First-principles data

crystal & system & method & remark & result \\
\hline
amorphous SiBCN with 8% H (modelled as Si28B24N54C8H10) & reaction B-N + HF → B-F + H-N of one molecule with one B-N bond, at one 1.43 Å bond picked as typical, with the attacked B bonded to 3 N, and the leaving N to 3 B at angles of 111° and 123° to the bond & PBE0-D3(BJ) on r2SCAN+rVV10 geometries & the glass is a bond-switching model; this glass's gap and easiest reactions may be those of defects & calculated supercell bandgap at the Γ point prior to insertion of the molecule 4.09 eV; calculated Γ-point band gap of the supercell in the pre-reaction complex 4.11 eV \\
porous low-k organosilicate glass (SiCOH) with two methyl groups per three Si atoms (simulated as Si$_{27}$C$_{18}$O$_{45}$H$_{54}$) & reaction Si-CH3 + H2 → Si-H + CH4 of one molecule with one Si-CH3 bond, for one representative 1.84 Å Si–C bond, attacked Si coordinated by 3 O and 1 C, leaving C by 3 H and 1 Si, at 111°, 111° and 112° to the breaking bond & PBE0-D3(BJ) on r2SCAN+rVV10 geometries & the glass is a bond-switching model & calculated supercell bandgap at the Γ point prior to insertion of the molecule 7.70 eV; calculated Γ-point band gap of the supercell in the pre-reaction complex 7.75 eV; calculated Γ-point band gap of the cell at the transition state 6.22 eV; calculated zone-center band gap of the reacted supercell 7.73 eV \\
amorphous SiO$_2$ (OH/Si = 1/6, modeled as Si$_{36}$O$_{75}$H$_6$) & reaction Si-OH + HCl → Si-Cl + H2O of one molecule with one Si-OH bond, breaking one 1.62 Å bond picked to give a low-energy product, where the target Si has 4 bonds to O and the outgoing O has 1 to H and 1 to Si, meeting at 124° & PBE0-D3(BJ) on r2SCAN+rVV10 geometries & the glass is a bond-switching model & calculated supercell bandgap at the Γ point prior to insertion of the molecule 8.32 eV; calculated Γ-point band gap of the supercell in the pre-reaction complex 8.25 eV; calculated Γ-point band gap of the cell at the transition state 7.14 eV; calculated zone-center band gap of the reacted supercell 8.35 eV \\
amorphous Hf2Si2O5N2 & reaction Hf-N + H2O → Hf-OH + H-N of one molecule with one Hf-N bond, at one 2.17 Å bond picked as typical, with the attacked Hf bonded to 3 N and 5 O, and the leaving N to 1 Si and 3 Hf at angles of 90°, 109° and 125° to the bond & r2SCAN+rVV10 & a learned potential made the glass; the attacked bond doesn't fully break & calculated zone-center band gap of the reacted supercell 3.25 eV \\
AlN (amorphous) & reaction Al-N + HBr → Al-Br + H-N of one molecule with one Al-N bond, single reaction site chosen for low E$_{TS}$ and low E$_{product}$, 1.84 Å bond, first shell of attacked Al: 4 N, of leaving N: 3 Al, θ at N = 104° and 120° relative to the bond & PBE0-D3(BJ) on r2SCAN+rVV10 geometries & a learned potential made the glass; the molecule falls apart with no barrier; the attacked bond doesn't fully break & calculated zone-center band gap of the reacted supercell 4.34 eV \\
amorphous SiCN:H with a hydrogen content of 39 at.% (simulation cell Si$_{36}$N$_{22}$C$_{28}$H$_{54}$) & reaction Si-C + HBr → Si-Br + H-C of one molecule with one Si-C bond, one representative site: d(Si–C) = 1.91 Å, attacked Si neighbors 1 N + 3 C, leaving C neighbors 4 Si, ∠Si–C–Si = 99°, 102°, 108° from this bond & PBE0-D3(BJ) on r2SCAN+rVV10 geometries & the glass is a bond-switching model; the molecule splits at another bond first & calculated zone-center band gap of the reacted supercell 5.23 eV \\
hydrogenated amorphous silicon nitride (SiN:H) with 20% H (modelled as Si44N62H26) & reaction Si-N + H2 → Si-H + H-N of one molecule with one Si-N bond, at one 1.71 Å bond picked as typical, with the attacked Si bonded to 4 N, and the leaving N to 3 Si at angles of 111° and 131° to the bond & PBE0-D3(BJ) on r2SCAN+rVV10 geometries & the glass is a bond-switching model; the attacked bond doesn't fully break & calculated zone-center band gap of the reacted supercell 5.81 eV \\
borophosphosilicate glass with three B and two P to 14 Si (modelled as Si28B6P4O75) & reaction P=O + HF → P(F)-OH of one molecule with one P=O bond, at one 1.45 Å bond picked for a low transition state, with the attacked P bonded to 4 O, and the double bond's O to 1 P & PBE0-D3(BJ) on r2SCAN+rVV10 geometries & the glass is a bond-switching model & calculated supercell bandgap at the Γ point prior to insertion of the molecule 7.81 eV; calculated Γ-point band gap of the supercell in the pre-reaction complex 7.81 eV; calculated zone-center band gap of the reacted supercell 7.75 eV \\